{"formula": "CuRuSc₂", "sg": "#123", "xc": "r²SCAN", "bulk modulus [GPa]": 115}
{"formula": "C₁₀H₄O₉Sr₂", "sg": "#15", "xc": "r²SCAN+rVV10", "bulk modulus [GPa]": 58}
{"formula": "Ga₉Pt₂Ho₃", "sg": "#71", "xc": "r²SCAN", "bulk modulus [GPa]": 101}
{"formula": "CuPt₂Pd₅", "sg": "#71", "xc": "r²SCAN", "bulk modulus [GPa]": 206}